First-principles data

DD-RSH-CAM predicts that H at an interstitial site (H_i) in ordered Ga0.75Al0.25P in P-43m, no. 215 (an ordered alloy) has a closest hydrogen–phosphorus distance, charge state +1 of 1.42 Å and a closest hydrogen–aluminum distance, charge state -1 of 1.75 Å.